Simulation summary

## the second intermediate in the aqueous oxidation of the Ga-P bond of Ga(OH)2(H2O)-PH2 (a cluster model of GaP) by H2O2, 3 further explicit waters, etchant at 1 mol/L, multistep oxidation; at this point: with the bond whole and a new group other than water on the metal
ωB97M-V/SMD//B3LYP-D4 results
Ga-P Wiberg bond order (bond to the leaving group): 0.44
net atomic charge of the gallium centre from intrinsic atomic orbitals: 1.20 e
charge of the departing P atom in the intrinsic atomic orbital basis: 0.24 e